r2SCAN+rVV10//rev-vdW-DF2 gives AlH(CH3)2 adsorbed on Al-terminated γ-TiAl(110) precovered with 10.2 CH3 per nm² (1.37 nm² surface supercell) (remark: the same calculation in rev-vdW-DF2 missed its lab check on clean surfaces; the surface itself rearranges; an adsorbed state may be short-lived; it may split as it lands; the layer has a lower arrangement that the search missed; may include a further rebuilding of the surface; the slab's lower magnetic state isn't used) a surface binding energy of the adsorbate, E_b (negative if bound) of -0.58 eV. rev-vdW-DF2 predicts that H2(ads) on I-precovered Mo(110) with an I areal density of 6.2 × 10^14 cm⁻² (1.12 nm² surface supercell) (remark: this method missed its lab check on clean surfaces) has a surface binding energy of the adsorbate, E_b (negative if bound) of -0.18 eV. HSE06-D3//r2SCAN+rVV10 gives ZrCl4 adsorbed on GaAs(100)-(2×2), ending in As dimers with one H each (coverage 0.78 per nm², intact) (remark: not checked against measurements) an adsorption energy, negative when adsorption is favourable of -1.29 eV. RPBE//rev-vdW-DF2 predicts that RhCl3 adsorbed on (110)-oriented, Al/Rh-terminated RhAl after prior adsorption of 3.0 CH3CH(CH2)CH3 per nm² (1.01 nm² surface supercell) (remark: the same calculation in rev-vdW-DF2 missed its lab check on clean surfaces; the layer rearranges into a higher form than its reference, and a lower one may exist; an adsorbed state may be short-lived; it may split as it lands) has a surface binding energy of the adsorbate, E_b (negative if bound) of -2.39 eV and a change in E_ads with respect to the pristine surface (positive = less strongly bound) of 0.62 eV.